Formula; System; Method; Remark; min E_seg vs. substitutional solute in bulk CuAl2 (E_seg < 0: segregation favored) [eV]
Pd substituting for Cu at the (211) twin boundary in θ-CuAl2; one solute atom per 0.74 nm²; RPBE; not checked against measurements; -0.13